Task: estimate the EAM (force field) result for orthorhombic AuCuAl₄ [Cccm, #66] (-1.2% uniaxial deformation along [100]).
Answer: energy relative to the unstrained cell 0.324 meV/atom and uniaxial stress, positive in tension -0.511 GPa

Task: estimate the rigid-ion Morse (force field) result for cubic Ba₂TiSnO₆ [Fm3̄m, #225] ((001) plane strained biaxially by +1.2%).
Answer: energy relative to the unstrained cell 2.798 meV/atom and mean in-plane stress, positive in tension 2.735 GPa

Task: estimate the GGA-PBEsol result for trigonal Al₂PSb [P3m1, #156] (-1% uniaxial deformation along [112̄0]).
Answer: energy relative to the unstrained cell 0.743 meV/atom and uniaxial stress, positive in tension -0.977 GPa

Task: estimate the PET-OMAD-S (machine-learned potential) result for orthorhombic Cd₈SSeTe₆ [Pmm2, #25] ((100) plane strained biaxially by -1%).
Answer: energy relative to the unstrained cell 1.392 meV/atom and mean in-plane stress, positive in tension -0.679 GPa

Task: estimate the PET-MAD-S 1.6 (machine-learned potential) result for trigonal Al₄ZrC₄ [P3̄m1, #164] (-1% uniaxial deformation along [11̄00]).
Answer: energy relative to the unstrained cell 1.154 meV/atom and uniaxial stress, positive in tension -3.106 GPa

Q: What does SevenNet-0+D3(BJ) (machine-learned potential) give for orthorhombic tridymite (SiO₂) [C222₁, #20] (-1.5% uniaxial deformation along [010])?
A: The energy relative to the unstrained cell is 0.762 meV/atom and the uniaxial stress, positive in tension is -1.111 GPa.

Task: estimate the GGA-PBEsol result for eulytine (Bi₄Si₃O₁₂) (-0.8% uniaxial deformation along [001]).
Answer: energy relative to the unstrained cell 0.490 meV/atom and uniaxial stress, positive in tension -1.091 GPa

Q: What does PET-OMat-S (machine-learned potential) give for HfMo2N3 [P-6m2] (+1.5% biaxial strain in the (10-10) plane)?
A: The energy relative to the unstrained cell is 9.155 meV/atom and the mean in-plane stress, positive in tension is 8.924 GPa.

Q: What does SevenNet-l3i5 (machine-learned potential) give for cubic Zn₄WO₇ [F4̄3m, #216] ((111) plane strained biaxially by +2%)?
A: The energy relative to the unstrained cell is 6.761 meV/atom and the mean in-plane stress, positive in tension is 3.978 GPa.

Q: What does rigid-ion Morse (force field) give for m-Li₂ZrO₃ ((001) plane strained biaxially by +1.5%)?
A: The energy relative to the unstrained cell is 2.783 meV/atom and the mean in-plane stress, positive in tension is 2.816 GPa.

Task: estimate the GGA-PBE result for rhombohedral ZrTi₄V₂N₇ [R3m, #160] ((0001) plane strained biaxially by +2%) (remark: doubtful).
Answer: energy relative to the unstrained cell 11.95 meV/atom

Q: What does GGA-PBEsol give for hexagonal VNbN₂ [P6̄m2, #187] ((112̄0) plane strained biaxially by +2%) (remark: doubtful: it includes the strain energy of another functional's geometry)?
A: The energy relative to the unstrained cell is 26.06 meV/atom.

Task: estimate the PET-OMat-S (machine-learned potential) result for rhombohedral Fe₂InO₄ [R3̄m, #166] ((0001) plane strained biaxially by -3%).
Answer: energy relative to the unstrained cell 19.07 meV/atom and mean in-plane stress, positive in tension -8.385 GPa

Q: What does GGA-PBEsol give for an atomically thin sheet of Mg₂Cd₂I₅Cl₃ (biaxially strained in plane by +4%)?
A: The energy relative to the unstrained cell is 15.41 meV/atom and the mean in-plane stress, positive in tension is 1.317 N/m.

Task: estimate the PET-MAD-S 1.6+D3(BJ) (machine-learned potential) result for tetragonal Ba₂SrSn₃O₉ [P4/mmm, #123] ((001) plane strained biaxially by -3%).
Answer: energy relative to the unstrained cell 29.87 meV/atom and mean in-plane stress, positive in tension -12.41 GPa

Task: estimate the PET-OMat-S (machine-learned potential) result for CsCl-type HgMn [Pm-3m] (+1% uniaxial strain along [001]).
Answer: energy relative to the unstrained cell 0.140 meV/atom and uniaxial stress, positive in tension 0.192 GPa

Task: estimate the WC result for rhombohedral BaGeF₆ [R3̄m, #166] ((0001) plane strained biaxially by +0.8%).
Answer: energy relative to the unstrained cell 0.598 meV/atom and mean in-plane stress, positive in tension 0.775 GPa

Q: What does GGA-PBEsol give for monoclinic Si₂GeO₆ [C2, #5] ((001) plane strained biaxially by +2.4%)?
A: The energy relative to the unstrained cell is 2.924 meV/atom and the mean in-plane stress, positive in tension is 1.681 GPa.

Task: estimate the r2SCAN+SOC result for trigonal CdHgSTe [P3m1, #156] (-0.5% uniaxial deformation along [0001]).
Answer: energy relative to the unstrained cell 0.155 meV/atom and uniaxial stress, positive in tension -0.319 GPa

Q: What does CHGNet 0.3.0 (machine-learned potential) give for rhombohedral MgZnO₂ [R3̄m, #166] (+2.4% (0001) biaxial strain, out-of-plane dimension fixed)?
A: The energy relative to the unstrained cell is 12.50 meV/atom and the mean in-plane stress, positive in tension is 8.074 GPa.

Task: estimate the LDA (VWN) result for trigonal Cd₂MgSe₃ [P3m1, #156] (+4.5% uniaxial deformation along [11̄00]) (remark: doubtful: it includes the strain energy of another functional's geometry).
Answer: energy relative to the unstrained cell 11.93 meV/atom

Q: What does GGA-PBE give for cubic KNbO₃ (-2.4% uniaxial deformation along [111])?
A: The energy relative to the unstrained cell is 5.840 meV/atom and the uniaxial stress, positive in tension is -5.892 GPa.

Q: What does PET-MAD-S 1.6 (machine-learned potential) give for 4H-Ge [P63/mmc] (+3% biaxial strain in the (10-10) plane, other dimensions held)?
A: The energy relative to the unstrained cell is 18.10 meV/atom and the mean in-plane stress, positive in tension is 3.894 GPa.

Task: estimate the GFN1-xTB (tight binding) result for trigonal W₄S₃Se₅ [P3m1, #156] ((0001) plane strained biaxially by +3%).
Answer: energy relative to the unstrained cell 20.64 meV/atom and mean in-plane stress, positive in tension 5.811 GPa

Task: estimate the MACE-MPA-0+D3(BJ) (machine-learned potential) result for trigonal Mg₃Zn₅O₈ [P3m1, #156] ((112̄0) plane strained biaxially by -1%).
Answer: energy relative to the unstrained cell 1.273 meV/atom and mean in-plane stress, positive in tension -1.666 GPa

Task: estimate the rigid-ion Morse (force field) result for tetragonal BaTiO3 [P4mm] (+1% biaxial strain in the (100) plane, other dimensions held) (remark: doubtful).
Answer: energy relative to the unstrained cell 2.772 meV/atom and mean in-plane stress, positive in tension 3.366 GPa

Q: What does PBE+D4 give for rock-salt CsBr ((001) plane strained biaxially by -3%)?
A: The energy relative to the unstrained cell is 9.929 meV/atom and the mean in-plane stress, positive in tension is -1.163 GPa.

Q: What does GGA-PBE give for orthorhombic TiGeSi [F222, #22] (+1.5% uniaxial deformation along [001]) (remark: doubtful)?
A: The energy relative to the unstrained cell is 3.470 meV/atom.

Task: estimate the PET-MAD-S 1.6 (machine-learned potential) result for monoclinic HfZr₃C₂N₂ [Cm, #8] (+1.5% (100) biaxial strain, out-of-plane dimension fixed).
Answer: energy relative to the unstrained cell 9.190 meV/atom and mean in-plane stress, positive in tension 7.624 GPa

Q: What does rigid-ion Morse (force field) give for BaSrZr2O6 [P4/mmm] (+2.4% biaxial strain in the (001) plane)?
A: The energy relative to the unstrained cell is 20.62 meV/atom and the mean in-plane stress, positive in tension is 8.845 GPa.

Q: What does CHGNet 0.3.0 (machine-learned potential) give for trigonal Cd₄HgSe₅ [P3m1, #156] (+2.4% (0001) biaxial strain, out-of-plane dimension fixed)?
A: The energy relative to the unstrained cell is 9.689 meV/atom and the mean in-plane stress, positive in tension is 1.973 GPa.

Q: What does LDA give for an atomically thin sheet of ZrS₂ (ΔL/L0 = +4.8% along the in-plane direction orthogonal to a shortest lattice vector, other dimensions clamped)?
A: The energy relative to the unstrained cell is 21.11 meV/atom and the uniaxial stress, positive in tension is 3.628 N/m.